Calculated properties

Task: estimate the a calculation of effective masses (r2SCAN on HSE06's structure, without spin-orbit coupling) result for TiSnO4 (space group Cmmm).
Answer: electron mass in the lightest direction 0.68 mₑ, electron mass in the heaviest direction 0.95 mₑ, density-of-states mass of the electrons 0.76 mₑ, electrons' distance to the next band at their edge 1.15 eV, electrons' least distance to the next band, among the states near their edge 1.00 eV and distance from the electrons' edge to the other spin's 0.00 eV

Task: estimate the r2SCAN result for orthorhombic SrSnO3 (space group Pnma, orthorhombic).
Answer: electron mass in the lightest direction 0.33 mₑ, electron mass in the heaviest direction 0.40 mₑ, electrons' distance to the next band at their edge 3.16 eV, electrons' least distance to the next band, among the states near their edge 2.88 eV, distance from the electrons' edge to the other spin's 0.00 eV and hole mass in the lightest direction 1.92 mₑ

Task: estimate the a calculation of effective masses (r2SCAN on HSE06's structure, without spin-orbit coupling) result for chalcopyrite BeGeP2.
Answer: electron mass in the lightest direction 0.34 mₑ, electron mass in the heaviest direction 0.65 mₑ, density-of-states mass of the electrons 0.61 mₑ, electrons' distance to the next band at their edge 0.16 eV, electrons' least distance to the next band, among the states near their edge 0.00 eV and distance from the electrons' edge to the other spin's 0.00 eV

Task: estimate the r2SCAN result for tetragonal Al4C2SeS (space group I-4, tetragonal).
Answer: electron mass in the lightest direction 0.28 mₑ, electron mass in the heaviest direction 0.51 mₑ, electrons' distance to the next band at their edge 1.81 eV, electrons' least distance to the next band, among the states near their edge 1.75 eV, distance from the electrons' edge to the other spin's 0.00 eV and hole mass in the lightest direction 0.74 mₑ